DFT results

When O6 Sr1 Te1 Zr1 (P312, no. 149) is calculated with mTASK (remark: doubtful), the hole effective mass m_h* harmonically averaged over directions is 5.490 m₀.
When Ba2 O3 Zn1 (Immm, no. 71) (uniaxially strained by +2% along [100], zero transverse strain) is calculated with GGA-PBEsol, the hole effective mass m_h* harmonically averaged over directions is 1.460 m₀, the energy relative to the unstrained structure is 2.163 meV atom⁻¹ and the uniaxial stress (+ tensile, − compressive) is 2.270 GPa.
When As1 Br1 Ca3 Cl2 (P4/mmm, no. 123) is calculated with r²SCAN, the hole effective mass m_h* harmonically averaged over directions is 0.435 m₀, the G_Hill is 27.29 GPa, the Young's modulus (Voigt–Reuss–Hill average) is 66.81 GPa, the C11 is 93.71 GPa and the C12 is 11.79 GPa.
When C₁₀H₁₄N₄O₃ (P1̄, no. 2) is calculated with HSE12s (remark: doubtful), the hole effective mass m_h* harmonically averaged over directions is 6.080 m₀.
We ran BLYP on Na2 O4 Sb1 Tl1 (I4̄2m, no. 121) and found that its hole effective mass m_h* harmonically averaged over directions is 1.348 m₀.
When Br2 Ga1 (C2/m, no. 12) is calculated with rev-vdW-DF2, the hole effective mass m_h* harmonically averaged over directions is 0.974 m₀ and the median of the energy distribution of optical transitions is 5.966 eV.
When Al4 As3 Ga2 P3 (Pm, no. 6) ((001)-plane biaxial strain: -1%) is calculated with r²SCAN, the hole effective mass m_h* harmonically averaged over directions is 0.268 m₀, the energy relative to the unstrained structure is 2.547 meV atom⁻¹ and the direction-averaged in-plane stress σ_ip (positive for tension) is -1.909 GPa.
We ran r²SCAN+D3(BJ) on In1 S3 Sb3 Te3 (Pm, no. 6) (remark: doubtful: the gap is so narrow that the bands may be inverted) and found that its hole effective mass m_h* harmonically averaged over directions is 0.200 m₀.